Calculated properties

[PBEsol ΔSCF on r2SCAN+rVV10 geometries] amorphous SiO2 with 4.1 OH groups/nm², surface O atom (bonded to Si, and to C of the adsorbate; 2.3 Å below the adsorbate-free surface's top heavy atom) beside reacted CO2 (inserted into a surface Si-O bond), coverage 0.69 per nm² (remark: its lab check passed, but had no case like this; one small patch, and a learned potential made the glass; the surface is metastable, as it has a lower form; other products may be lower): core-level O 1s binding energy (from the vacuum level of the adsorbate-free surface, calibrated to one measured line) = 539.42 eV, core-level O 1s binding-energy shift (relative to the substrate's own line) = 1.25 eV
[DFT-r2SCAN] reduced-density amorphous InGaZnO4 (ρ = 4.75 g cm⁻³), O atom (bonded to 1 In and 2 Ga at 1.86 to 2.05 Å), defect-free, quenched sample 1 (remark: such values missed their lab check; a learned potential made the glass): quadrupole coupling C_Q of ¹⁷O = 5.95 MHz, field-gradient asymmetry η = 0.34